DFT results

Task: estimate the r2SCAN meta-GGA result for La2MgZn4Al3 in P-4m2.
Answer: Bader partial charge averaged over La sites 1.41 e, Bader partial charge averaged over Mg sites 1.43 e, Bader partial charge averaged over Zn sites -1.37 e and Bader partial charge averaged over Al sites 0.41 e

Q: What does r2SCAN meta-GGA give for HfZr2IrAu2Al3 in Amm2, orthorhombic?
A: The Bader partial charge averaged over Hf sites is 1.74 e, the Bader partial charge averaged over Zr sites is 1.69 e, the Bader partial charge averaged over Ir sites is -4.20 e, the Bader partial charge averaged over Au sites is -2.94 e and the Bader partial charge averaged over Al sites is 1.65 e.

Task: estimate the r2SCAN meta-GGA result for BaSr2Zn6 in P6/mmm, hexagonal.
Answer: Bader partial charge averaged over Ba sites 1.16 e, Bader partial charge averaged over Sr sites 1.36 e and Bader partial charge averaged over Zn sites -0.64 e

Task: estimate the r2SCAN meta-GGA result for Ca3RhZn3 in C2/m, monoclinic.
Answer: Bader partial charge averaged over Ca sites 1.32 e, Bader partial charge averaged over Rh sites -1.48 e and Bader partial charge averaged over Zn sites -0.83 e

Task: estimate the r2SCAN meta-GGA result for pentatitanium trisilicide (Ti5Si3) in I4/mcm, tetragonal.
Answer: Bader partial charge averaged over Ti sites 1.07 e and Bader partial charge averaged over Si sites -1.78 e

Q: What does r2SCAN meta-GGA give for NbCrB4 in P6/mmm, hexagonal?
A: The Bader partial charge averaged over Nb sites is 1.43 e, the Bader partial charge averaged over Cr sites is 1.12 e and the Bader partial charge averaged over B sites is -0.64 e.

Q: What does r2SCAN meta-GGA give for Sc2IrSi2 in P4/mbm, tetragonal?
A: The Bader partial charge averaged over Sc sites is 1.53 e, the Bader partial charge averaged over Ir sites is -1.84 e and the Bader partial charge averaged over Si sites is -0.61 e.

Q: What does r²SCAN+U give for CrPaGe2O8 in I-4m2, tetragonal?
A: The Bader partial charge averaged over Cr sites is 2.01 e, the Bader partial charge averaged over Pa sites is 3.12 e, the Bader partial charge averaged over Ge sites is 2.46 e and the Bader partial charge averaged over O sites is -1.26 e.